According to RPBE, off-center O on Rh's site in rhodium silicide (Rh2Si) (Pnma, No. 62) (the 4c Rh site whose nearest neighbor is Si at 2.47 Å) (remark: not checked against measurements) has an E_f − E_f,min for O sites, Rh-rich limit bounded by zero native defect formation energy of 0.91 eV, an E_f − E_f,min for O sites, Si-rich limit bounded by zero native defect formation energy of 0.10 eV and a relative formation energy of O (most stable site = 0) at chemical potentials midway between the two limits of 0.10 eV.

According to r2SCAN+rVV10, rearranged F-containing amorphous SiO2 after replacement of 0.7 O/nm² with 2 F each (1.45 nm² cell) (remark: one patch of a glass that a learned potential made) has a number of severed backbonds in the slab cell of 0.0.